DFT results

CCSD(T)//PBE0-D3(BJ) gives the gas-phase reaction ScCp3 + NH3 → ScCp2(NH2) + CpH (remark: not checked against measurements; the barrier from the reactants' complex may be much higher) a single-step enthalpy of the transition state relative to separated reactants at 298 K of 27.2 kJ/mol.
PBE0-D3(BJ)//ωB97M-V gives the gas-phase reaction Se(vinyl)2 → SeH(vinyl) + C2H2 (remark: not checked against measurements) a single-step enthalpy barrier at 298 K of 319.6 kJ/mol.
PW6B95-D3(BJ)//ωB97X-D3(BJ) predicts that the gas-phase silylation SiHCl3 + SiHCl3 → Si2Cl6 + H2 (remark: not checked against measurements) has an enthalpy of the singlet transition state relative to the separated reactants at 298 K of 280.9 kJ/mol.
r2SCAN-D4//ωB97X-D3(BJ) predicts that the gas-phase reaction Si(CH3)3(NHSi(CH3)3) + SiH(OSiH3)3 → SiH(CH3)3 + Si(CH3)3(NHSi(OSiH3)3) (second reactant: a molecular model of a hydride; surface modeled: silica) (remark: not checked against measurements) has an enthalpy of the singlet transition state relative to the separated reactants at 298 K of 120.7 kJ/mol.
r2SCAN-D4//ωB97X-D3(BJ) predicts that the gas-phase silylation reaction SiH(CH3)3 + SiH4 → CH3Si(CH3)2SiH3 + H2 (remark: not checked against measurements) has an enthalpy of the singlet transition state relative to the separated reactants at 298 K of 274.8 kJ/mol.
rev-vdW-DF2//PBE0-D3(BJ) gives the gas-phase reaction CH2CHOH → CH2CO + H2 (remark: the same calculation in ωB97M-V missed its lab check on main-group barriers) a single-step activation enthalpy at 298 K of 312.3 kJ/mol.
ωB97M-V//ωB97X-D3(BJ) predicts that the gas-phase ligand exchange In(CH3)3 + Si2H6 → InH(CH3)2 + CH3SiH2SiH3 (remark: not checked against measurements) has an enthalpy of the singlet transition state relative to the separated reactants at 298 K of 117.5 kJ/mol.
ωB97M(2)//PBE0-D3(BJ) gives the gas-phase reaction RhF3 + H2 → RhHF2 + HF (remark: not checked against measurements; oxidative addition wasn't searched) a single-step enthalpy of the transition state relative to separated reactants at 298 K of 31.5 kJ/mol.